Simulation summary

GGA-PBEsol run on Al2CoFe, (110) film, ~8 Å thick, outermost Co replaced by Ir finished: ⟨dNN⟩ = 2.441 Å, separation of the outermost nuclei along the surface normal = 6.408 Å, distance from a substituted site to the nearest host atom in the film = 2.475 Å
HSE12s run on Pt5S4Se3Te3 [No. 1] finished: density of electronic states g(E) within roughly 0.4 eV on either side of the Fermi level = 0.155 states/eV per atom
LDA run on Cs4IrS3O [P1] (remark: not the ground state; doubtful: the smearing may have much effect on the result) finished: maximum local spin moment = 1.017 μ_B
HSE12 run on Fr5Br2I3(110) surface [No. 12], slab thickness = 15.2 Å finished: ionization potential (IP) = 6.01 eV
r²SCAN run on AlCu4 [No. 12] finished: volume per atom = 12.2 A^3/atom
GGA-PBEsol run on GaAl3Zn4Ag4Te12 [No. 1] finished: volume per atom = 29.3 A^3/atom
GGA-PBEsol run on Sn3Cu2Au(10-10) surface [No. 164], slab thickness = 10.9 Å finished: work function φ = 4.39 eV
r²SCAN+rVV10 run on C40 CrSi2 [No. 180], substitutional Be impurity at the Si site, sublattice concentration 1/18 finished: net spin magnetisation per cell = 1.964 μ_B, maximum local spin moment = 0.496 μ_B
GGA-PBEsol run on Ga2AuMgBa [No. 44] finished: density of electronic states g(E) within roughly 0.2 eV on either side of the Fermi level = 0.490 states/eV per atom, arithmetic mean of the Voigt and Reuss shear moduli = 27.52 GPa, Young's modulus (Voigt–Reuss–Hill average) = 70.92 GPa, Poisson's ratio (Hill) = 0.288, longitudinal sound velocity vl (polycrystalline) = 3.590 km s⁻¹, transverse acoustic velocity vT in polycrystalline form = 1.957 km s⁻¹
r²SCAN run on MnSeF [P3m1], sheet, 1 layer (remark: doubtful) finished: work function φ = 5.57 eV
HSE06 run on ZrGeO4 [No. 141] (remark: doubtful: two programs disagree under PBEsol) finished: average distance from Ge to its 4 nearest neighbors = 1.738 Å
AM05 run on Pd2AgCu5 [I4/mmm], neutral Ag vacancy, 32-atom cell, from the pure elements (remark: doubtful: it includes the strain energy of another functional's geometry) finished: ΔEf = 1.56 eV
r²SCAN+D3(BJ)+SOC run on VMoS3Se [No. 8], sheet, 1 ML finished: cleavage energy Ecl = 0.50 J/m^2
PET-OMAD-S (machine-learned potential) run on Hf6CN2 [No. 162] finished: arithmetic mean of the Voigt and Reuss shear moduli = 81.63 GPa, Young's modulus (Voigt–Reuss–Hill average) = 208.2 GPa, elastic modulus C11 = 301.9 GPa, elastic modulus C12 = 77.22 GPa, elastic modulus C13 = 82.40 GPa, elastic modulus C33 = 300.6 GPa
LDA run on γ-FeSi2(110) surface, slab thickness = 9.4 Å finished: density of electronic states g(E) within roughly 0.2 eV on either side of the Fermi level = 0.745 states/eV per atom
optB88-vdW run on Mo2C [P-31m], Cu substituting for Mo, 1 in 18 (remark: doubtful: it includes the strain energy of another functional's geometry) finished: substitutional energy = 1.31 eV
r²SCAN run on HMnOCl [No. 36], neutral missing Mn atom, cell size N_atoms = 32 finished: net spin magnetisation per cell = 5 μ_B, maximum local spin moment = 4.402 μ_B
LDA run on Cu3Sn [P63/mmc], Ge substituting for Cu, 1 in 18 (remark: doubtful: it includes the strain energy of another functional's geometry) finished: substitutional energy = 1.00 eV
r²SCAN run on ZnCdGeO4 [No. 8], neutral missing O atom (site 1 of 8), 28-atom supercell, elemental reference states finished: ΔEf = 4.05 eV
GGA-PBEsol run on NiTb2As2 [No. 194], substitutional Ag impurity at the Ni site, sublattice concentration 1/6 finished: lattice parameter along the a axis = 4.096 Å, unit-cell edge length c = 14.02 Å, mean distance between the dopant and its 3 nearest neighbours = 2.492 Å, relative change in mean atomic volume = 2.034 %
r²SCAN run on CuBO2(110) surface [No. 122], slab thickness = 9.1 Å finished: EA = 3.42 eV
rVV10 run on MoW4S7Se3 [No. 8], neutral Mo on the W site (site 2 of 4), 30-atom supercell, elemental reference states finished: ΔEf = -0.33 eV
HSE06 run on VSrP2O8 [No. 12], neutral missing O atom (site 3 of 3), cell size N_atoms = 48 (remark: doubtful) finished: calculated widest gap in the density of states around EF = 2.528 eV
MACE-MPA-0 (machine-learned potential) run on Sn6Ru4Y(001) surface [No. 121], slab thickness = 4.9 Å finished: surface energy γ = 1.15 J/m^2